Computed values

trigonal TiHf₂S₄Se₂ [#164] / DFT-HSE06 (remark: doubtful) / mean electron effective mass 1.05 m_e
tetragonal CsNaMg₂Sb₂ [#99] / DFT-r2SCAN / mean electron effective mass 0.19 m_e
orthorhombic K₃VS₂Se₂ [#35] / DFT-HSE06 / mean electron effective mass 3.30 m_e
triclinic ZnInAlSeS₃ [#1] / DFT-r2SCAN / mean electron effective mass 0.24 m_e
orthorhombic In₃GaP₂Sb₂ [#25] / HISS+SOC / mean electron effective mass 0.07 m_e
orthorhombic Cd₂Mg₂SeTe₃ [#25] / DFT-PBEsol / mean electron effective mass 0.12 m_e
Rb3WO3F3 [R3] / mBJ (remark: doubtful) / mean electron effective mass 6.59 m_e
tetragonal LiInS₂ [#141] / DFT (LDA) / mean electron effective mass 0.49 m_e
MgCdZn2Te2Se2 [C2] / DFT-r2SCAN / mean electron effective mass 0.14 m_e
rhombohedral KN₃ [#166] / DFT-r2SCAN / mean electron effective mass 1.05 m_e
monoclinic Ba₂Cu₂HfS₅ [#12] / DFT-r2SCAN / mean electron effective mass 0.48 m_e
monoclinic CsInI₂ [#15] / DFT (LDA) (remark: doubtful: it relaxed to a cell whose proportions differ from the given one's by over 8%) / mean electron effective mass 0.46 m_e
monoclinic Cu₂CdIn₂Se₃S₂ [#8] / HISS / mean electron effective mass 0.14 m_e
monoclinic Ba₅AsP₇ [#8] / mTASK (remark: doubtful) / mean electron effective mass 0.66 m_e
ZnScAsSe [R3m] / optB88-vdW / mean electron effective mass 0.18 m_e
Ca2Cu4SeS3 [Cm] / DFT-r2SCAN / mean electron effective mass 0.20 m_e
orthorhombic HfSiGe₂O₈ [#65] / DFT (LDA) / mean electron effective mass 0.36 m_e
rhombohedral SnHfS₄ [#160] / HSE06+D3(BJ) / mean electron effective mass 1.03 m_e
PbHg4Te5 [Imm2] / DFT-r2SCAN / mean electron effective mass 0.48 m_e
AgBTeSe [I212121] / r2SCAN+rVV10 / mean electron effective mass 0.23 m_e
tetragonal BeNa₂SnS₄ [#82] / DFT-PBEsol / mean electron effective mass 0.35 m_e
tetragonal Zn₂PBr [#122] / r2SCAN+D3(BJ)-ATM / mean electron effective mass 0.19 m_e
tetragonal AgCd₂AlSe₄ [#121] / vdW-DF-cx / mean electron effective mass 0.09 m_e
rhombohedral Cd₅Be₃Se₄Te₄ [#160] / DFT-r2SCAN / mean electron effective mass 0.15 m_e
monoclinic RbKCaSnO₄ [#10] / DFT-PBEsol / mean electron effective mass 0.32 m_e
triclinic ZnLuGaSe₂STe [#1] / DFT-HSE06 / mean electron effective mass 0.35 m_e
rhombohedral CsHF₂ [#166] / DFT-HSE06 / mean electron effective mass 0.57 m_e
monoclinic Sc₄InYN₆ [#12] / DFT-PBEsol (remark: doubtful) / mean electron effective mass 0.32 m_e
monoclinic Rb₂InAlS₄ [#10] / SCAN / mean electron effective mass 0.36 m_e
Mg3AsBr3 [Pm] / DFT-r2SCAN / mean electron effective mass 0.28 m_e
Cd2Mg2S3Se [R3m] / r2SCAN+D4 / mean electron effective mass 0.22 m_e
tetragonal NaBZrO₄ [#82] / EV93 / mean electron effective mass 0.85 m_e